When α-ZnP2O6 (C2/c) is calculated with r²SCAN, the density ρ is 3.63 g/cc, the formation energy with respect to competing phases is -37 meV/atom and the atomization energy per atom is 5.01 eV/atom. In the lab, ZnP2O6 (amorphous) shows a density of 2.88 g/cm³ (melt-quenched glass). When a tetragonal Ag7AuTa4Nb4O24(103) slab (I4mm, no. 107) is calculated with r²SCAN (remark: perhaps lowered by a distortion), the surface energy per unit area is 1.2 J m⁻². We ran r²SCAN on a monoclinic K4(CO3)2·3H2O(130) slab (C2/c, no. 15) and found that its surface energy per unit area is 0.3 J m⁻². We ran r²SCAN on monoclinic Y5Ge2O12 (C2/m, no. 12) and found that its shear modulus G is 75 GPa and its modulus of elasticity is 196 GPa. When a tetragonal CeCoSi(001) slab (P4/nmm, no. 129) is calculated with r²SCAN, the surface energy per unit area is 0.5 J m⁻². When triclinic Ag2Zn2Mo3O12 (P1, no. 1) (gap: HSE06, wavelength: 589, thickness: 500) is calculated with an independent-particle absorption spectrum (r2SCAN+U, shifted to HSE06's gap), the calculated energy of the absorption threshold above the fundamental gap is 0.26 eV, the refractive index at a wavelength of 589 nm is 2.14 and the Δn at 589 nm is 0.039. When hexagonal InGaS3 (P6_1, no. 169) is calculated with r2SCAN+rVV10, the electron density-of-states effective mass is 0.26 m_e, the m*_DOS,h is 7.11 m_e, the minimum energy separation to the next conduction band for states near the CBM is 0.34 eV, the electron effective mass in the lightest direction is 0.25 m_e, the electron effective mass in the heaviest direction is 0.27 m_e and the energy separation between the CBM and the opposite-spin conduction band edge is 0.00 eV. When a substitutional calcium impurity at the samarium site in monoclinic Sm2MgPdO6 (P2_1/c, no. 14) is calculated with derived from HSE06, and from the study of a defect (r2SCAN, against HSE06's band edges, with one trapped carrier's self-interaction removed) (remark: 4f levels left out), the distance from the dopant's acceptor transition level to the nearer of the VBM and CBM is 0.45 eV. When orthorhombic Ca4Ag3Zn (Pmm2, no. 25) is calculated with r2SCAN+rVV10, the formation energy per atom is -0.3 eV/atom. When Ca3MoO6 (P21/c) is calculated with HSEsol, the cell volume per atom is 12 Å^3/atom. When Li2HfSe2S (Immm) is calculated with r2SCAN+rVV10, the B_0 is 50 GPa. When orthorhombic NbPt2 (Immm, no. 71) is calculated with r²SCAN, the calculated E_g is 0.0 eV. When Na3Ba9Rh2 (P-3m1) is calculated with r²SCAN, the magnetic moment is 0.0 μB per atom. When a tetragonal Zr8N5(101) slab (P-4m2, no. 115) is calculated with r²SCAN, the surface energy per unit area is 2.2 J m⁻². We ran r2SCAN+rVV10 on rhombohedral Sr2PBr (R-3m, no. 166) and found that its density ρ is 3.78 g/cc, its formation energy with respect to competing phases is -58 meV/atom and its atomization energy per atom is 4.05 eV/atom. We ran r²SCAN on Ba8Nb7O24 (P-3m1) and found that its density ρ is 6.42 g/cc, its formation energy with respect to competing phases is -1 meV/atom, its atomization energy per atom is 6.50 eV/atom and its DOS at E_F is 0.12 per eV per atom.